Calculated properties

crystal; symmetry; method; max. long-lived d moment (PM state) [μB]; largest instantaneous d-electron local moment [μB]
monoclinic BeV₂O₆; C2; PBEsol+DMFT; 0.000; 1.464